Within sX-LDA, Ca6Sn2O (space group Fm-3m) is found to have a calculated direct gap E_g,dir of 0.505 eV.
the Sr2RuH6 (110) surface (space group Fm-3m) (thickness t = 8.0 Å) was studied in HISS, where its E_vac − E_CBM equals 1.86 eV.
Within HSE06 hybrid DFT, neutral antisite Fe on the vanadium sublattice in Ti2V3Fe (space group R-3m) (calculated in a cell of 24 atoms) is found to have a D(E) averaged from about 0.4 eV below to about 0.4 eV above E_F of 0.504 states/eV per atom.
Within HSE06 hybrid DFT, Na2SeS (space group P63mc) is found to have a conduction-band effective mass of 0.43 m0.